## tetragonal FeAu9Cu2 (P4/mmm)
PET-OMat-S (machine-learned potential) results
Voigt–Reuss–Hill shear modulus: 20.52 GPa
E_Hill: 58.64 GPa
single-crystal elastic constant C11: 153.5 GPa
single-crystal elastic constant C12: 128.9 GPa
single-crystal elastic constant C13: 128.7 GPa
single-crystal elastic constant C33: 153.7 GPa

## trigonal CsHgScCl6 (P312)
PET-OMat-S (machine-learned potential) results
Voigt–Reuss–Hill shear modulus: 3.77 GPa
E_Hill: 10.39 GPa
single-crystal elastic constant C11: 26.08 GPa
single-crystal elastic constant C12: 16.62 GPa
single-crystal elastic constant C13: 7.46 GPa
single-crystal elastic constant C33: 18.84 GPa

## orthorhombic Ca2MgO3 (Immm)
MACE-MPA-0 (machine-learned potential) results
Voigt–Reuss–Hill shear modulus: 77.36 GPa
E_Hill: 188.3 GPa
polycrystalline Poisson's ratio ν (Hill average): 0.217
speed of sound (longitudinal, polycrystalline): 8.027 km s⁻¹
aggregate shear-wave velocity VS: 4.827 km s⁻¹
Debye temperature from elastic constants: 681.1 K

## HfZrTi2Fe2Ru2 (P-4m2)
SevenNet-l3i5 (machine-learned potential) results
Voigt–Reuss–Hill shear modulus: 34.39 GPa
E_Hill: 97.21 GPa
single-crystal elastic constant C11: 232.0 GPa
single-crystal elastic constant C12: 169.5 GPa
single-crystal elastic constant C13: 160.3 GPa
single-crystal elastic constant C33: 241.0 GPa

## Ga4SiC4 (P63mc)
PBEsol results
Voigt–Reuss–Hill shear modulus: 115.6 GPa
E_Hill: 279.0 GPa
single-crystal elastic constant C11: 358.4 GPa
single-crystal elastic constant C12: 111.0 GPa
single-crystal elastic constant C13: 53.69 GPa

## monoclinic Na2MgZrSeS3 (C2/m), C2/m configuration, 50% heteroatomic pairs
PET-OMAD-S (machine-learned potential) results
Voigt–Reuss–Hill shear modulus: 29.72 GPa
E_Hill: 74.24 GPa
maximum zone-centre vibrational frequency of the computational cell: 312.8 1/cm
ΔE relative to the Pm configuration: -5.805 meV per atom
polycrystalline Poisson's ratio ν (Hill average): 0.249
speed of sound (longitudinal, polycrystalline): 5.110 km s⁻¹

## rhombohedral Ca2In3MnS8 (R-3m)
SevenNet-l3i5 (machine-learned potential) results
Voigt–Reuss–Hill shear modulus: 8.96 GPa
E_Hill: 25.51 GPa
single-crystal elastic constant C11: 83.98 GPa
single-crystal elastic constant C12: 51.01 GPa
single-crystal elastic constant C13: 38.55 GPa
single-crystal elastic constant C33: 81.32 GPa

## rhombohedral CaZnCdSeO6 (R3)
MACE-MPA-0 (machine-learned potential) results
Voigt–Reuss–Hill shear modulus: 56.73 GPa
E_Hill: 147.5 GPa
single-crystal elastic constant C11: 212.1 GPa
single-crystal elastic constant C12: 81.20 GPa
single-crystal elastic constant C13: 88.93 GPa
single-crystal elastic constant C33: 169.6 GPa

## tetragonal Ti6CoZn (I4/mmm)
PET-OMat-S (machine-learned potential) results
Voigt–Reuss–Hill shear modulus: 47.89 GPa
E_Hill: 126.3 GPa
single-crystal elastic constant C11: 163.7 GPa
single-crystal elastic constant C12: 93.68 GPa
single-crystal elastic constant C13: 97.71 GPa
single-crystal elastic constant C33: 141.5 GPa

## trigonal Li2V2SeTe3 (P3m1), P = 4 GPa
r2SCAN results
Voigt–Reuss–Hill shear modulus: 44.92 GPa
E_Hill: 111.5 GPa
single-crystal elastic constant C11: 140.3 GPa
single-crystal elastic constant C12: 42.58 GPa
single-crystal elastic constant C13: 42.81 GPa

## Y2Ni2Si (Immm)
MACE-MPA-0 (machine-learned potential) results
Voigt–Reuss–Hill shear modulus: 39.15 GPa
E_Hill: 103.2 GPa
polycrystalline Poisson's ratio ν (Hill average): 0.318
speed of sound (longitudinal, polycrystalline): 4.959 km s⁻¹
aggregate shear-wave velocity VS: 2.564 km s⁻¹
Debye temperature from elastic constants: 325.9 K

## orthorhombic Ba2Rh2Zn (Immm)
PET-MAD-S 1.6 (machine-learned potential) results
Voigt–Reuss–Hill shear modulus: 18.51 GPa
E_Hill: 49.94 GPa
total-energy difference E − E_R-3m: 23.10 meV per atom
polycrystalline Poisson's ratio ν (Hill average): 0.349
speed of sound (longitudinal, polycrystalline): 3.266 km s⁻¹
aggregate shear-wave velocity VS: 1.574 km s⁻¹

## rhombohedral MgNiC2O6 (R-3)
r2SCAN results
Voigt–Reuss–Hill shear modulus: 75.85 GPa
E_Hill: 191.2 GPa
single-crystal elastic constant C11: 294.1 GPa
single-crystal elastic constant C12: 92.60 GPa
single-crystal elastic constant C13: 75.03 GPa
single-crystal elastic constant C33: 170.8 GPa

## triclinic KGaBr6 (P1)
r2SCAN results
Voigt–Reuss–Hill shear modulus: 2.57 GPa
E_Hill: 6.84 GPa
polycrystalline Poisson's ratio ν (Hill average): 0.331
speed of sound (longitudinal, polycrystalline): 1.772 km s⁻¹
aggregate shear-wave velocity VS: 0.890 km s⁻¹

## tetragonal KLaCl4 (P4/mmm)
PBEsol results
Voigt–Reuss–Hill shear modulus: 14.53 GPa
E_Hill: 37.64 GPa
single-crystal elastic constant C11: 62.28 GPa
single-crystal elastic constant C12: 33.03 GPa
single-crystal elastic constant C13: 14.40 GPa

## tetragonal Ir4Pt5 (I4/mmm)
PET-OMat-S (machine-learned potential) results
Voigt–Reuss–Hill shear modulus: 100.5 GPa
E_Hill: 267.6 GPa
single-crystal elastic constant C11: 392.2 GPa
single-crystal elastic constant C12: 191.9 GPa
single-crystal elastic constant C13: 211.8 GPa
single-crystal elastic constant C33: 374.3 GPa

## cubic TiFe4Zn (F-43m)
PET-OMat-S (machine-learned potential) results
Voigt–Reuss–Hill shear modulus: 90.57 GPa
E_Hill: 224.9 GPa
single-crystal elastic constant C11: 243.9 GPa
single-crystal elastic constant C12: 95.67 GPa
single-crystal elastic constant C44: 103.6 GPa
polycrystalline Poisson's ratio ν (Hill average): 0.242

## orthorhombic Cr3C (Pnma)
PET-OMat-S (machine-learned potential) results
Voigt–Reuss–Hill shear modulus: 141.6 GPa
E_Hill: 361.8 GPa
polycrystalline Poisson's ratio ν (Hill average): 0.278
speed of sound (longitudinal, polycrystalline): 8.003 km s⁻¹
aggregate shear-wave velocity VS: 4.439 km s⁻¹
Debye temperature from elastic constants: 690.1 K

## MgYRh2Ge2 (P-3m1)
MACE-MPA-0 (machine-learned potential) results
Voigt–Reuss–Hill shear modulus: 51.96 GPa
E_Hill: 132.9 GPa
single-crystal elastic constant C11: 189.8 GPa
single-crystal elastic constant C12: 73.90 GPa
single-crystal elastic constant C13: 55.39 GPa
single-crystal elastic constant C33: 159.6 GPa

## orthorhombic TiCo6Pt5 (Cmmm)
EAM (force field) results
Voigt–Reuss–Hill shear modulus: 65.96 GPa
E_Hill: 180.2 GPa
polycrystalline Poisson's ratio ν (Hill average): 0.366
speed of sound (longitudinal, polycrystalline): 4.618 km s⁻¹
aggregate shear-wave velocity VS: 2.124 km s⁻¹
Debye temperature from elastic constants: 302.8 K

## LaGd5IrSe2 (Amm2)
MACE-MPA-0 (machine-learned potential) results
Voigt–Reuss–Hill shear modulus: 20.68 GPa
E_Hill: 55.70 GPa
polycrystalline Poisson's ratio ν (Hill average): 0.347
speed of sound (longitudinal, polycrystalline): 3.144 km s⁻¹
aggregate shear-wave velocity VS: 1.523 km s⁻¹
Debye temperature from elastic constants: 171.1 K

## trigonal AgLaPt2Al2 (P-3m1)
PET-MAD-S 1.6 (machine-learned potential) results
Voigt–Reuss–Hill shear modulus: 42.02 GPa
E_Hill: 110.8 GPa
single-crystal elastic constant C11: 184.7 GPa
single-crystal elastic constant C12: 87.87 GPa
single-crystal elastic constant C13: 68.00 GPa
single-crystal elastic constant C33: 124.6 GPa

## trigonal PtRhNi (P3m1)
SevenNet-0 (machine-learned potential) results
Voigt–Reuss–Hill shear modulus: 59.11 GPa
E_Hill: 163.6 GPa
single-crystal elastic constant C11: 372.9 GPa
single-crystal elastic constant C12: 223.0 GPa
single-crystal elastic constant C13: 150.4 GPa
single-crystal elastic constant C33: 339.1 GPa

## monoclinic SrPbHgO2Cl2 (Cm), fixed BaPbHgO2Cl2 cell
r2SCAN results
Voigt–Reuss–Hill shear modulus: 10.40 GPa
E_Hill: 27.33 GPa
polycrystalline Poisson's ratio ν (Hill average): 0.314
speed of sound (longitudinal, polycrystalline): 2.527 km s⁻¹
aggregate shear-wave velocity VS: 1.315 km s⁻¹